Calculated properties

| Crystal | Case | Theory | Remark | Result |
|---|---|---|---|---|
| amorphous SiO2 with 4.1×10¹⁴ OH/cm² | reaction O-H* + SiH3(NSi2H6) → O-SiH2(NSi2H6)* + H2 (first ligand exchange), 1.45 nm² surface cell | HSE06-D3(BJ)//r2SCAN+rVV10 | r2SCAN+rVV10 missed its lab check on barriers; one patch of a glass that a learned potential made | activation barrier from the adsorbed state 1.61 eV; transition state energy with respect to the isolated reactants 0.69 eV; reverse barrier height with respect to the products in their adsorbed state 2.11 eV; energetic span of the reaction path, desorption included (largest rise from any state to a later one) 1.61 eV |
| Si(100)-(2×1) surface with every surface dimer terminated by one F per atom | etch step (*Ge)2SiF2 + HF(g) → (*Ge)SiF3 + *GeH (HF breaking the Si-Ge back bond; once the site has reacted with 1 F2; Ge in place of two of the site's Si neighbours), 1.18 nm² surface cell | r2SCAN+rVV10 | this method missed its lab check on barriers | intrinsic activation energy (relative to the adsorbed reactant) 1.31 eV; TS energy relative to separated reactants 0.94 eV; Ea,rev 2.09 eV; overall energy barrier (largest energy rise from any state to any later state) 1.31 eV |